First-principles data

trigonal Hf2N2S(0001) on 4H silicon carbide (0001)A
functional: r2SCAN+rVV10 with HSE06 band edges
VBO (Hf2N2S − SiC): 0.611 eV
CBO (Hf2N2S − SiC): -0.781 eV